As1 Sb1 Se2 Te1 (Cm) / r2SCAN+rVV10 (remark: doubtful: it includes the strain energy of another functional's geometry) / SbAsTe3–SbAsSe3 mixing energy (C2/m endmembers as reference): -5.049 meV per atom